gaseous SnCl3I⁺, doublet, cation of: trichloroiodotin by ωB97X-D3(BJ) => widest angle at tin between Sn–Cl and Sn–I bonds 105 deg